First-principles data

Calculations on the (11-20) surface plane of ordered In0.5Ga0.5P (R-3m) (film thickness 7.5 Å) with DFT-r2SCAN yield a work function of 4.92 eV.